DFT results

compound; system; method; potential energy gain after 97.3 fs [eV]; potential energy gain after 119.8 fs [eV]; potential energy gain after 143.8 fs [eV]; potential energy gain after 172.3 fs [eV]; potential energy gain after 202.3 fs [eV]; potential energy gain after 239.8 fs [eV]
initially bare monoclinic HfO2(-111), then modified (added HF: 3.1 per nm²); recoil ejection of HfF from the surface, kick along the outward normal to the group HfF as a whole, which has 5 Hf-O bonds to the surface and whose Hf lies 2.23 Å below the highest atom, 1.31 nm² cell at 0 K, one trajectory after a recoil of 25.49 eV; r2SCAN molecular dynamics; 13.35; 13.65; 14.42; 15.47; 17.03; 16.47